Compound	Symmetry	System	Method	Result	measured
Zn6SSe3Te2	P3m1	-	PET-OMat-S (machine-learned potential)	minimum optical phonon frequency ω_min at the Γ point (imaginary modes negative) 27.78 cm⁻¹	-
PbSi₃	P-4m2	keeping the SnSi₃ lattice	DFT (PBEsol)	minimum optical phonon frequency ω_min at the Γ point (imaginary modes negative) 60.86 cm⁻¹	-
Cu2WS4	P-42m	-3% biaxial strain in the (001) plane	PBE+D3(BJ)	minimum optical phonon frequency ω_min at the Γ point (imaginary modes negative) 87.74 cm⁻¹; ⟨ε∞⟩ 6.700	-
zinc blende GaN	-	biaxial ε∥ = +0.75%, (001) plane	DFT (PBE)	minimum optical phonon frequency ω_min at the Γ point (imaginary modes negative) 508.6 cm⁻¹; ⟨ε∞⟩ 6.205; directionally averaged long-wavelength refractive index 2.491	unstrained GaN (zinc blende, F-43m): electronic permittivity = 5.35 (single crystal, 300 K), refractive index = 2.3 (infrared)
BiSbSe4	P-6m2	-	PET-MAD-S 1.6 (machine-learned potential)	minimum optical phonon frequency ω_min at the Γ point (imaginary modes negative) -40.30 cm⁻¹	-
CaNd₂FeO₆	R-3	-	MACE-MPA-0 (machine-learned potential)	minimum optical phonon frequency ω_min at the Γ point (imaginary modes negative) 112.5 cm⁻¹	-
Ga₂AlN₃	P3m1	biaxial ε∥ = +2%, (0001) plane	PET-MAD-S 1.6 (machine-learned potential)	minimum optical phonon frequency ω_min at the Γ point (imaginary modes negative) 129.2 cm⁻¹	-
PdHf₂	Fm-3m	-	DFT (PBEsol)	minimum optical phonon frequency ω_min at the Γ point (imaginary modes negative) 137.3 cm⁻¹	-
Ti₂InC	P6₃/mmc	-	DFT (PBEsol)	minimum optical phonon frequency ω_min at the Γ point (imaginary modes negative) 67.45 cm⁻¹	-
CdI2-type SnSe₂	-	-	optB88-vdW	minimum optical phonon frequency ω_min at the Γ point (imaginary modes negative) 117.3 cm⁻¹	-
Be	P6₃/mmc	biaxial ε∥ = -0.8%, (0001) plane	optB86b-vdW	minimum optical phonon frequency ω_min at the Γ point (imaginary modes negative) 466.0 cm⁻¹	-
AlB2-type VB₂	-	-3% equibiaxial strain in (0001), other strain components zero	MACE-MPA-0 (machine-learned potential)	minimum optical phonon frequency ω_min at the Γ point (imaginary modes negative) 455.8 cm⁻¹	-
wurtzite AlN	P6₃mc	+1% equibiaxial strain in (10-10), other strain components zero	DFT (PBE)	minimum optical phonon frequency ω_min at the Γ point (imaginary modes negative) 235.4 cm⁻¹; ⟨ε∞⟩ 4.586	unstrained AlN (P63mc): electronic permittivity = 4.6
AgCuAl₂	P-6m2	biaxial ε∥ = -1%, (0001) plane	DFT (PBEsol)	minimum optical phonon frequency ω_min at the Γ point (imaginary modes negative) 73.00 cm⁻¹	-
CoAl₃	Pm-3m	+1.5% strain applied along the [111] axis	CHGNet 0.3.0 (machine-learned potential)	minimum optical phonon frequency ω_min at the Γ point (imaginary modes negative) -81.79 cm⁻¹	-
Sr₃Nb₂SnO₉	P4/mmm	-	SevenNet-l3i5 (machine-learned potential)	minimum optical phonon frequency ω_min at the Γ point (imaginary modes negative) 50.12 cm⁻¹	-
TeSO₆	R-3	P = 4.5 GPa	DFT (PBEsol)	minimum optical phonon frequency ω_min at the Γ point (imaginary modes negative) 253.5 cm⁻¹; ⟨ε∞⟩ 6.076; directionally averaged long-wavelength refractive index 2.465	-
ordered Hf₀.₂₅Zr₀.₇₅S₂	P-43m	-	MACE-MPA-0 (machine-learned potential)	minimum optical phonon frequency ω_min at the Γ point (imaginary modes negative) 11.34 cm⁻¹	-
Al₂NbC₃	Immm	-	PET-OMAD-S (machine-learned potential)	minimum optical phonon frequency ω_min at the Γ point (imaginary modes negative) 130.6 cm⁻¹	-
NaCuSe	P4/nmm	-	DFT (PBE)	minimum optical phonon frequency ω_min at the Γ point (imaginary modes negative) 44.78 cm⁻¹	-
CuPt-ordered InP₀.₅As₀.₅	-	-0.5% strain applied along the [0001] axis	PBE+D3(BJ)	minimum optical phonon frequency ω_min at the Γ point (imaginary modes negative) 42.43 cm⁻¹	-
AuPdAl₄	Cccm	-	PET-OMat-S (machine-learned potential)	minimum optical phonon frequency ω_min at the Γ point (imaginary modes negative) 54.70 cm⁻¹	-
δ-TiN	-	-0.5% strain applied along the [110] axis	MEAM (force field)	minimum optical phonon frequency ω_min at the Γ point (imaginary modes negative) 540.8 cm⁻¹	-
MoIrSi	F-43m	-	PET-OMat-S (machine-learned potential)	minimum optical phonon frequency ω_min at the Γ point (imaginary modes negative) 235.8 cm⁻¹	-
ordered CdSe₀.₅Te₀.₅	R3m	keeping the Hg₂SeTe lattice	Stillinger-Weber (force field)	minimum optical phonon frequency ω_min at the Γ point (imaginary modes negative) 62.53 cm⁻¹	-
HfSiC₂	R3m	+1% strain applied along the [1-100] axis	DFT (PBE)	minimum optical phonon frequency ω_min at the Γ point (imaginary modes negative) 131.3 cm⁻¹; ⟨ε∞⟩ 11.78; directionally averaged long-wavelength refractive index 3.432	-
ordered Sn₀.₅Ge₂.₅C	P3m1	-	GFN1-xTB (tight binding)	minimum optical phonon frequency ω_min at the Γ point (imaginary modes negative) -482.0 cm⁻¹	-
CoCl₂	-	2D sheet, uniaxial Δa/a0 = -0.75%, with a the shortest lattice vector	SevenNet-0 (machine-learned potential)	minimum optical phonon frequency ω_min at the Γ point (imaginary modes negative) 138.7 cm⁻¹	-
ordered Al₀.₇₅Ga₀.₂₅N	Pm-3m	P = 6 GPa	DFT (PBEsol)	minimum optical phonon frequency ω_min at the Γ point (imaginary modes negative) 233.4 cm⁻¹	-
NiAs-type TiAs	-	-	PET-OMAD-S (machine-learned potential)	minimum optical phonon frequency ω_min at the Γ point (imaginary modes negative) 180.7 cm⁻¹	-
YScInN3	P3m1	-2% uniaxial strain along [0001]	DFT (PBEsol)	minimum optical phonon frequency ω_min at the Γ point (imaginary modes negative) 111.7 cm⁻¹; ⟨ε∞⟩ 9.364; directionally averaged long-wavelength refractive index 3.060; birefringence n∥ − n⊥ relative to the optic axis -0.104	-
YScGaN₃	P3m1	-	PET-OMAD-S (machine-learned potential)	minimum optical phonon frequency ω_min at the Γ point (imaginary modes negative) 93.95 cm⁻¹	-